DFT results

gas-phase reaction SiCl3(CH2CH2CH3) + SiH3OH → SiCl2(OSiH3)(CH2CH2CH3) + HCl, second reactant: a molecular model of a lone silanol, in its smallest model; surface modeled: silica | r2SCAN-D4//ωB97X-D3(BJ) (remark: not checked against measurements; part of the path wasn't followed, so the barrier may be higher) | enthalpy of activation at 298 K (singlet pathway, from separated reactants): 55.5 kJ mol⁻¹
gas-phase reaction Ru(EtCp)Me(CO)2 + NH3 → RuMe(NH2)(CO)2 + EtCpH | CCSD(T)//PBE0-D3(BJ) (remark: not checked against measurements; the saddle lies below the separated products; the barrier from the reactants' complex may be much higher) | Δ‡H (one step, 298 K, from separated reactants): 167.0 kJ mol⁻¹
gas-phase reaction Ti(OtBu)4 + NH3 → Ti(NH2)(OtBu)3 + tBuOH | PBE0-D3(BJ) (remark: not checked against measurements; the saddle lies below the separated products; the barrier from the reactants' complex may be much higher) | Δ‡H (one step, 298 K, from separated reactants): 60.6 kJ mol⁻¹ | activation entropy at 298 K and 1 bar for a single step, relative to separated reactants: -177 J/(mol K)
the gas-phase reaction As(OMe)3 → AsH(OMe)2 + HCHO | r2SCAN-D4//PBE0-D3(BJ) (remark: not checked against measurements) | one-step activation enthalpy at 298 K: 196.5 kJ mol⁻¹